DFT results

PBEsol gives BAl2PAs2 in Imm2 a hole effective mass m_h* harmonically averaged over directions of 0.250 m_0.
PBE gives ordered Si0.5Ge0.5 in No. 8 (ε_biax = +2% in the (001) plane) (remark: doubtful: the gap is so narrow that the bands may be inverted) a hole effective mass m_h* harmonically averaged over directions of 0.110 m_0.
r2SCAN+rVV10 gives HgCdPCl in No. 25 (ε_biax = +2.4% in the (010) plane) (remark: doubtful) a hole effective mass m_h* harmonically averaged over directions of 0.503 m_0.
LDA predicts that lanthanum oxyselenide in No. 164 (ε_biax = +1% in the (10-10) plane) has a hole effective mass m_h* harmonically averaged over directions of 0.911 m_0.
LDA predicts that phosphorus(III) chloride in No. 173 (remark: doubtful) has a hole effective mass m_h* harmonically averaged over directions of 2.596 m_0.
WC gives Ti3SnSe8 in No. 81 a hole effective mass m_h* harmonically averaged over directions of 1.243 m_0.
r²SCAN gives NaBiS2 in R-3m (remark: doubtful) a hole effective mass m_h* harmonically averaged over directions of 0.853 m_0.
PW91 predicts that LiHTaNbO6 in No. 146 has a hole effective mass m_h* harmonically averaged over directions of 1.726 m_0.
PBEsol gives SnZrPb2O6 in No. 99 (uniaxial ε_[001] = -3.6%, ε_⊥ = 0) a hole effective mass m_h* harmonically averaged over directions of 0.623 m_0, an E(ε) − E(0) of 15.76 meV atom⁻¹ and a uniaxial stress σ (positive in tension) of -10.40 GPa.
r²SCAN gives gallia in No. 60 (remark: doubtful) a hole effective mass m_h* harmonically averaged over directions of 1.970 m_0.
PBE+D3(BJ) gives Pt2S3Se in P3m1 (remark: doubtful: the gap is so narrow that the bands may be inverted) a hole effective mass m_h* harmonically averaged over directions of 1.083 m_0.
LDA predicts that MoWS2Se2 in No. 156 (uniaxial ε_[11-20] = +2%, ε_⊥ = 0) has a hole effective mass m_h* harmonically averaged over directions of 0.723 m_0, an E(ε) − E(0) of 4.931 meV atom⁻¹ and a uniaxial stress σ (positive in tension) of 4.193 GPa.
r²SCAN predicts that SnZrSe4 in I-4 (+3% biaxial strain in the (001) plane) has a hole effective mass m_h* harmonically averaged over directions of 0.943 m_0, an E(ε) − E(0) of 1.196 meV atom⁻¹ and a mean in-plane stress (negative in compression) of 0.203 GPa.
vdW-DF-C09 predicts that CsRbH2 in P4/mmm has a hole effective mass m_h* harmonically averaged over directions of 0.441 m_0, a G_VRH of 12.04 GPa, a Hill-averaged Young's modulus of 28.81 GPa, an elastic stiffness constant C11 of 52.13 GPa and an elastic stiffness constant C12 of -2.68 GPa.
PBE gives AlScLa2O6 in No. 123 (pressure: 2 GPa) (remark: doubtful) a hole effective mass m_h* harmonically averaged over directions of 1.181 m_0.
PBEsol gives a nanosheet of ordered W0.5Mo0.5O3 (biaxial strain ε_∥ = +1%) a hole effective mass m_h* harmonically averaged over directions of 1.209 m_0, an E(ε) − E(0) of 2.047 meV atom⁻¹ and an average in-plane stress (tensile positive) of 2.128 N/m.